Computed values

one B atom replacing an Ni atom in the topmost plane of the spin-polarized, ferromagnetic Ni(111) surface | r2SCAN+rVV10 on rescaled rev-vdW-DF2 geometries (remark: the same calculation in rev-vdW-DF2 missed its lab check on pure metals) | formation energy of substitutional B on the Ni site relative to BH3(g) − 3/2 H2(g) and ferromagnetic Ni(s) -0.65 eV | energy of the impurity at this site relative to the same kind of site 4.0 Å deep (negative means more stable here) -0.41 eV
Mo/Si-terminated tetragonal MoSi2(110) with one Mo atom at 2.3 Å depth replaced by Sn | BEEF-vdW on rescaled rev-vdW-DF2 geometries (remark: the same calculation in rev-vdW-DF2 missed its lab check on pure metals) | E_sub (Sn replacing Mo, solid α-Sn and solid Mo references) 4.77 eV | energy of the impurity at this site relative to the same kind of site 4.6 Å deep (negative means more stable here) -0.98 eV
substitutional Sc at a site 1.9 Å below the Pd(100) surface | rev-vdW-DF2 (remark: this method missed its lab check on pure metals) | substitution energy of Sc for Pd relative to bulk Sc and bulk Pd -3.97 eV | energy of the impurity at this site relative to the same kind of site 3.9 Å deep (negative means more stable here) -0.21 eV
hafnium replacing one titanium atom 0.6 Å below the C54 TiSi2(131) surface terminated by silicon and titanium, indices refer to a cell with a < b < c | RPBE on rescaled rev-vdW-DF2 geometries (remark: the same calculation in rev-vdW-DF2 missed its lab check on pure metals) | substitution energy of Hf for Ti relative to bulk Hf and bulk Ti 0.28 eV | energy of the impurity at this site relative to the same kind of site 4.6 Å deep (negative means more stable here) -0.06 eV